First-principles data

At the the RPA on formation and cohesion (on r2SCAN's orbitals) level, Co7Zn in P-6m2 (remark: from ferromagnetic hcp Co) shows a RPA-calculated E_form of 0.05 eV/atom.

According to r²SCAN, Li8O6Ti in R-3 has a modulus of rigidity of 76 GPa and a Young's modulus E of 186 GPa.

At the r²SCAN level, Al2BeN4Si(102) surface in I-42m shows an ionization potential of 5.33 eV.

According to r2SCAN+rVV10, CFKO3Zn in P-6c2 has a formation energy from the elements of -2.04 eV/atom.

According to r²SCAN, Mg2TeSe in R3m has a modulus of rigidity of 15 GPa and a Young's modulus E of 41 GPa.

At the r²SCAN level, Fe3MnTa2 in P6_3/mmc shows a volumetric mass density of 11.97 g/cm^3, an E_hull (compound itself excluded from the hull) of 26 meV atom⁻¹, a cohesive energy of the solid of 5.60 eV/atom and a N(EF) of 0.76 per eV per atom.

At the r²SCAN level, Na2S4O6·2H2O in C2 shows a net spin moment of 0.00 μB/atom.

According to r2SCAN+rVV10, C2HfN4 in Pbcn has a volume of 15.1 Å3/atom.

According to r2SCAN+rVV10, As16S17(001) surface in P1 has a surface formation energy of 0.15 J m-2.

According to r²SCAN, CuMnZr4(310) surface in I422 has a WF of 3.63 eV.

According to BEEF-vdW, YPd4Al8 in I4/mmm has a formation energy from the elements of -0.69 eV/atom.

At the r²SCAN level, Zr5Pb3O in P63/mcm shows a formation energy from the elements of -0.90 eV/atom.

At the r²SCAN level, Sc2Si4Ti3(30-2) surface in P2_1/c shows a WF of 3.87 eV.

According to r²SCAN, Co2Fe2Ge in R-3m has a modulus of rigidity of 89 GPa and a Young's modulus E of 229 GPa.

At the r²SCAN level, Al2Te3 in Cc shows an incompressibility of 26 GPa.

At the r²SCAN level, AlIn2P3 in Imm2 shows a volumetric mass density of 4.06 g/cm^3, an E_hull (compound itself excluded from the hull) of 6 meV atom⁻¹ and a cohesive energy of the solid of 3.59 eV/atom.

According to r²SCAN, O13Sr5Ti5 in P-1 has a formation energy from the elements of -3.23 eV/atom.

At the r²SCAN level, MnCu5 in C2/m shows a net spin moment of 0.69 μB/atom.

According to r2SCAN+U, Cu7Mn11O24 in P1 has a modulus of rigidity of 55 GPa and a Young's modulus E of 149 GPa.

At the r²SCAN level, BiNa3O4(010) surface in P2/c shows a surface formation energy of 0.69 J m-2.

According to r²SCAN, Fe3Ni in P4/mmm has a largest local moment of 3.02 μ_B, a μ_0M_s of 2.33 T, an abs((N_↑ − N_↓)/(N_↑ + N_↓)) at EF of 51 % and a magnetic energy difference ΔE = E_other − EFM (lowest-energy other order) of 150 meV per magnetic atom.

At the r2SCAN+U level, Ca2O3V in Immm shows a volume of 13.0 Å3/atom.

According to r²SCAN, CCsN4O2 in P-1 has an incompressibility of 20 GPa.

At the r2SCAN+rVV10 level, Ag2BInSe4 in I-4 shows a formation energy from the elements of -0.31 eV/atom.

At the HSE level, Ca6ZrS8 in Fm-3m shows a calculated bandgap energy of 3.08 eV.

At the G0W0 with the Bethe-Salpeter equation (from r2SCAN) level, scheelite CaO4W shows a calculated optical band gap (G0W0-BSE) of 5.06 eV, a lowest direct exciton energy (G0W0+BSE) of 5.06 eV and a calculated excitonic binding energy entering the optical bandgap of 1.51 eV.

According to r²SCAN, Fe7Co2 in P-3m1 has a formation energy from the elements of -0.11 eV/atom.

According to r²SCAN, B2CaCoRu2 in Cmmm has a volumetric mass density of 7.08 g/cm^3, an E_hull (compound itself excluded from the hull) of 59 meV atom⁻¹, a cohesive energy of the solid of 5.58 eV/atom and a N(EF) of 0.44 per eV per atom.

According to r2SCAN+rVV10, chalcopyrite-type BeP2Si has a formation energy from the elements of -0.45 eV/atom.

According to HSE, Gd3O6Sc in Ia-3 has a formation energy from the elements of -3.56 eV/atom.

According to GGA-PBEsol, B4Ir4Sr in P4_2/n has an incompressibility of 235 GPa.

At the r²SCAN level, the (102) surface of Cu3AsS4 in I-42m shows a WF of 5.54 eV.